[hybrid DFT (HSE06)] Ga DB backed by three N atoms near the interface of SiO2 with the polar faces of Al0.25Ga0.75N, 0.6 Å into the Al0.25Ga0.75N from interface 1, the metal face, (0001), of Al0.25Ga0.75N against SiO2, total charge 0, reaction: Ga-F + H2O → Ga-OH + HF (remark: one path at one site in one model; not checked against measurements): reaction energy (negative = exothermic) = 1.14 eV
[RPBE] unbroken Si–O bond near the interface of nitrided SiO2 on (001) silicon, 0.9 Å into the amorphous SiO2 from interface 1, total charge 0, reaction: among the atoms of Si-O + H2O, a step that breaks O-H and forms Si-O and O-H (remark: one path at one site in one model; the reactants have a lower arrangement; not checked against measurements): reaction energy (negative = exothermic) = 1.63 eV
[RPBE] a Ge dangling bond (backed by three Si) near the interface of SiO2 on relaxed Si0.75Ge0.25(001), 0.5 Å into the Si0.75Ge0.25 from interface 2, total charge 0, reaction: Ge-H → bare Ge + H in a nearby bond (remark: one path at one site in one model; the products have a lower arrangement; the same calculation in HSE06 missed its lab check): reaction energy (negative = exothermic) = 1.80 eV
[HISS] a Ge dangling bond (backed by two Ge and one O) near the interface of GeO2 on Ge(001), 0.9 Å into the Ge from interface 1, total charge -1, reaction: Ge-H → bare Ge + H in a nearby bond (remark: one path at one site in one model; a carrier stays in the bands, so the reacting atoms have another charge; not checked against measurements): reaction energy (negative = exothermic) = 1.54 eV
[DFT (r2SCAN)] Si dangling bond (back-bonded to two Ge and one O) near the HfO2/SiO2/Si0.75Ge0.25(001) interface with Si0.75Ge0.25 strained to Si, 0.4 Å into the Si0.75Ge0.25 from interface 4, the lower (001) face of Si0.75Ge0.25 against SiO2, total charge 0, reaction: Si• + HF → Si-F + H (remark: one path at one site in one model; the released atom ends up bonded, not free; an end point may not be fully relaxed; the path dips below its start; not checked against measurements): reaction energy (negative = exothermic) = -1.18 eV
[DFT (r2SCAN)] vacancy on an O site near the interface of SiO2 with polar-face 4H-SiC (structure model 3), 0.7 Å into the amorphous SiO2 from interface 1, the Si face, (0001), of 4H-SiC against SiO2, total charge 0, reaction: among the atoms of Si-Si + H2, a step that breaks H-H and forms Si-H and Si-H (remark: one path at one site in one model; not checked against measurements): reaction energy (negative = exothermic) = -1.97 eV
[RPBE] Ga dangling bond backed by two As atoms and one O atom near the Al2O3 interface with the cation-terminated (001) face of In0.5Ga0.5As, 0.5 Å into the In0.5Ga0.5As from interface 2, the lower cation-terminated (001) face of In0.5Ga0.5As against Al2O3, total charge 0, reaction: among the atoms of Ga-H + H′2, a step that breaks In-H and H-H and forms Ga-H, In-O and H-H (remark: one path at one site in one model; the reactants have a lower arrangement; not checked against measurements): reaction energy (negative = exothermic) = -0.26 eV